First-principles data

| formula | system | functional | remark | charge state with minimum formation energy at the Al0.25Ga0.75N VBM [e] | q (E_F at Al0.25Ga0.75N CBM) [e] |
|---|---|---|---|---|---|
| Ga dangling bond (backed by three N) with added NH2 near the interface of Al2O3 on Al0.25Ga0.75N(0001) | Ga-face Al0.25Ga0.75N(0001)/Al2O3, interface no. 1, 0.8 Å on the Al0.25Ga0.75N side | TASK | one site in one model; shallow levels aren't counted; a lower structure may be missing; the passivant also bonds to other atoms; its depth differs with its charge | 1 | 0.00 |
| interstitial H near SiO2 on polar Al0.25Ga0.75N faces | 3.4 Å into the Al0.25Ga0.75N from interface 1, the metal face, (0001), of Al0.25Ga0.75N against SiO2, bonded to 1 N at charge +1, bonded to 2 Al + 1 Ga at charge -1 | HSE06 hybrid DFT | one site in one model; shallow levels aren't counted; its depth differs with its charge | 1 | -1 |